First-principles data

Task: estimate the RPBE//rev-vdW-DF2 result for the reaction 1/2 [IrCl3]2(g) + 1/2 SiH4(g) → Ir(s) + 1/2 SiHCl3(g) + 3/2 HCl(g) (remark: this method missed its lab check, putting depositions too far uphill).
Answer: ΔE_elec of reaction -2.89 eV, free energy of reaction, ΔGr, at 200 °C and a partial pressure of 1 bar for each gas -3.51 eV, free energy of reaction, ΔGr, at 300 °C and a partial pressure of 1 bar for each gas -3.64 eV and free energy of reaction, ΔGr, at 400 °C and a partial pressure of 1 bar for each gas -3.76 eV

Task: estimate the rev-vdW-DF2 result for the reaction 5/2 Zn(C2H5)2(g) + RuF5(g) → Ru(s) + 5/2 ZnF2(g) + 5/2 C2H4(g) + 5/2 C2H6(g) (remark: this method missed its lab check, putting depositions too far uphill).
Answer: ΔE_elec of reaction -5.04 eV, free energy of reaction, ΔGr, at 200 °C and a partial pressure of 1 bar for each gas -7.49 eV, free energy of reaction, ΔGr, at 300 °C and a partial pressure of 1 bar for each gas -7.97 eV and free energy of reaction, ΔGr, at 400 °C and a partial pressure of 1 bar for each gas -8.43 eV

Q: What does r2SCAN+rVV10//rev-vdW-DF2 give for the reaction TaI₅(g) + 13/4 SiH₂I₂(g) → TaSi₂(s) + 5/4 SiI₄(g) + 13/2 HI(g) (remark: this method missed its lab check, putting depositions too far uphill)?
A: The ΔE_elec of reaction is 2.87 eV, the free energy of reaction, ΔGr, at 200 °C and a partial pressure of 1 bar for each gas is 0.71 eV, the free energy of reaction, ΔGr, at 300 °C and a partial pressure of 1 bar for each gas is 0.32 eV and the free energy of reaction, ΔGr, at 400 °C and a partial pressure of 1 bar for each gas is -0.07 eV.

Task: estimate the RPBE//rev-vdW-DF2 result for the reaction MoO2Br2(g) + 5 SiH2I2(g) → MoSi2(s) + SiBr2(g) + 2 SiO(g) + 5 H2(g) + 10 I(g) (remark: this method missed its lab check, putting depositions too far uphill).
Answer: ΔE_elec of reaction 18.53 eV, free energy of reaction, ΔGr, at 200 °C and a partial pressure of 1 bar for each gas 12.25 eV, free energy of reaction, ΔGr, at 300 °C and a partial pressure of 1 bar for each gas 10.98 eV and free energy of reaction, ΔGr, at 400 °C and a partial pressure of 1 bar for each gas 9.72 eV

Q: What does optB88-vdW//rev-vdW-DF2 give for the reaction Ni(EtCp)2(g) + 3 AlH(CH3)2(g) → NiAl(s) + 2 Al(CH3)3(g) + 2 cyclo[C(CHCH3)CHCHCHCH](g) + 5/2 H2(g) (remark: this method missed its lab check, putting depositions too far uphill)?
A: The ΔE_elec of reaction is -1.12 eV, the free energy of reaction, ΔGr, at 200 °C and a partial pressure of 1 bar for each gas is -2.73 eV, the free energy of reaction, ΔGr, at 300 °C and a partial pressure of 1 bar for each gas is -3.02 eV and the free energy of reaction, ΔGr, at 400 °C and a partial pressure of 1 bar for each gas is -3.31 eV.

Q: What does r2SCAN+rVV10//rev-vdW-DF2 give for the reaction Ni(dmap)2(g) + 2 SiH3CH3(g) → NiSi2(s) + 2 CH3CHCHN(CH3)CH3(g) + 2 CO(g) + 7 H2(g) (dmap: 1-dimethylamino-2-propoxide) (remark: this method missed its lab check, putting depositions too far uphill)?
A: The ΔE_elec of reaction is 4.66 eV, the free energy of reaction, ΔGr, at 200 °C and a partial pressure of 1 bar for each gas is -1.77 eV, the free energy of reaction, ΔGr, at 300 °C and a partial pressure of 1 bar for each gas is -2.88 eV and the free energy of reaction, ΔGr, at 400 °C and a partial pressure of 1 bar for each gas is -4.01 eV.

Task: estimate the RPBE//rev-vdW-DF2 result for the reaction Mo(C6H6)(CO)3(g) + O3(g) → Mo(s) + C6H6(g) + 3 CO2(g) (remark: this method missed its lab check, putting depositions too far uphill).
Answer: ΔE_elec of reaction -8.78 eV, free energy of reaction, ΔGr, at 200 °C and a partial pressure of 1 bar for each gas -9.85 eV, free energy of reaction, ΔGr, at 300 °C and a partial pressure of 1 bar for each gas -10.08 eV and free energy of reaction, ΔGr, at 400 °C and a partial pressure of 1 bar for each gas -10.31 eV

Task: estimate the optB88-vdW//rev-vdW-DF2 result for the reaction Rh(C2H4)2(acac)(g) + 3 H2O(g) → Rh(s) + 2 C2H4(g) + 5 CO(g) + 13/2 H2(g) (acac: acetylacetonate) (remark: this method missed its lab check, putting depositions too far uphill).
Answer: ΔE_elec of reaction 7.95 eV, free energy of reaction, ΔGr, at 200 °C and a partial pressure of 1 bar for each gas 0.03 eV, free energy of reaction, ΔGr, at 300 °C and a partial pressure of 1 bar for each gas -1.28 eV and free energy of reaction, ΔGr, at 400 °C and a partial pressure of 1 bar for each gas -2.59 eV